Computed values

r²SCAN on HSE06 geometries run on Si-I, Ta interstitial (Ta_i), charge +2, spin 3/2, about Td symmetry, nucleus: Si with 4 Si at 2.34 to 2.36 Å, 4.83 Å from the atom with the most spin, mean of 4 alike (remark: sensitive to the k-mesh) finished: integrated spin magnetization in the atom's Voronoi volume = 0.028 electrons
hybrid DFT (HSE06) run on 4H-SiC [P6_3mc], Fe atom occupying a Si lattice site (Fe_Si), 4H polytype, charge +2, spin 1, on the hexagonal site of Si, about C3v symmetry, nucleus: Si with 4 C at 1.88 to 1.89 Å, 5.33 Å from the atom with the most spin, mean of 9 alike (remark: may be spin-contaminated) finished: integrated spin magnetization in the atom's Voronoi volume = 0.001 electrons, net p-electron spin within the atom's projector augmented-wave sphere = 0.001 electrons